{"formula": "Pbca HfO₂ with 3.12% Mg cation-site substitution, 1.56% compensating O-site vacancies and 1.56% uncompensated O-site vacancies", "case": "stress-free, one quasi-random Hf31MgO62 cell", "xc": "r²SCAN+rVV10", "effective coordination number of Mg": 5.9, "mean Mg bond length [Å]": 2.124, "effective coordination number of Hf": 6.6, "mean Hf bond length [Å]": 2.128, "effective coordination number of O": 3.4, "mean O bond length [Å]": 2.127}